Simulation summary

Within BEEF-vdW, HfZrGe in P4/nmm is found to have a density of states within about 0.2 eV of the Fermi level of 0.645 states/eV per atom.